Crystal  Symmetry  Functional  Result
Cs2Pb2PaS6  C2/m  r2SCAN+rVV10  imaginary part of the dielectric constant due to interband transitions at 0.5 eV 3.9; imaginary part of the dielectric constant due to interband transitions at 0.75 eV 0.83; imaginary part of the dielectric constant due to interband transitions at 1 eV 1.9; imaginary part of the dielectric constant due to interband transitions at 1.25 eV 1.4; imaginary part of the dielectric constant due to interband transitions at 1.5 eV 1.0; imaginary part of the dielectric constant due to interband transitions at 2 eV 0.40
hexagonal ScNiPtGa  P-6m2  DFT (r2SCAN)  imaginary part of the dielectric constant due to interband transitions at 3 eV 13; imaginary part of the dielectric constant due to interband transitions at 5 eV 7.5
ZrCoRhSn  F-43m  DFT (r2SCAN)  imaginary part of the dielectric constant due to interband transitions at 0.5 eV 0.01; imaginary part of the dielectric constant due to interband transitions at 0.75 eV 1.4; imaginary part of the dielectric constant due to interband transitions at 1 eV 14; imaginary part of the dielectric constant due to interband transitions at 1.25 eV 15; imaginary part of the dielectric constant due to interband transitions at 1.5 eV 14; imaginary part of the dielectric constant due to interband transitions at 2 eV 19
monoclinic NiTi2S4  Cm  DFT (r2SCAN)  imaginary part of the dielectric constant due to interband transitions at 0.5 eV 20; imaginary part of the dielectric constant due to interband transitions at 0.75 eV 22; imaginary part of the dielectric constant due to interband transitions at 1 eV 22; imaginary part of the dielectric constant due to interband transitions at 1.25 eV 17; imaginary part of the dielectric constant due to interband transitions at 1.5 eV 14; imaginary part of the dielectric constant due to interband transitions at 2 eV 13